Computed values

GGA-PBEsol run on ordered Hg0.25Mg0.75Te in Amm2, +2% uniaxial strain along [001] finished: V/N = 33.8 Å^3/atom
HISS run on Ni2Ti in Cmcm, +2% uniaxial strain along [010] finished: V/N = 12.0 Å^3/atom
HISS run on Ag2S4SnZn in I-4 finished: V/N = 23.0 Å^3/atom
HSE run on CsKBiF6 in P3m1 finished: V/N = 19.7 Å^3/atom